GdPtSi, thin (110)-oriented layer, about 7 Å thick, with Au for the outermost Pt
functional: HSEsol
net magnetization: 2.5 μ_B/atom

Mn2GeO4 (space group Pbam), (010) surface, 13.9 Å film
functional: r²SCAN+rVV10
remark: not the ground state
net magnetization: 1.4 μ_B/atom

Rh8V, thin (100)-oriented layer, about 8 Å thick ({110} on the underlying cubic axes), with Co for the outermost Rh
functional: r²SCAN
remark: doubtful
net magnetization: 0.8 μ_B/atom

tetragonal Co5IrNi (100) (space group I4mm, No. 107), 6.3 Å film
functional: HSE
net magnetization: 1.6 μ_B/atom

CoFe4Si, thin (101)-oriented layer, about 11 Å thick (on the ordered crystal's own axes)
functional: AM05
net magnetization: 1.7 μ_B/atom

Ba2PoMnO6 (space group Fm-3m), (110) surface, 8.7 Å film
functional: GGA-PBEsol
remark: not the ground state
net magnetization: 0.3 μ_B/atom

orthorhombic GeMnZr (010) (space group Pnma, No. 62), 3.7 Å film
functional: r²SCAN
net magnetization: 1.0 μ_B/atom

cubic GaMnNiRh (110) (space group F-43m, No. 216), 4.2 Å film
functional: GGA-PBEsol
net magnetization: 1.1 μ_B/atom

rock-salt plutonium monoantimonide (110), 10.9 Å film
functional: GGA-PBEsol
net magnetization: 2.5 μ_B/atom

monoclinic AsCr2PS8 (space group Cm, No. 8)
functional: HSE
net magnetization: 0.5 μ_B/atom

tetragonal CuGa3Nd2Zn4 (space group P-4m2, No. 115)
functional: HISS
net magnetization: 0.6 μ_B/atom

orthorhombic FeMn2Ni4Pt (space group Cmmm, No. 65)
functional: r²SCAN
net magnetization: 1.7 μ_B/atom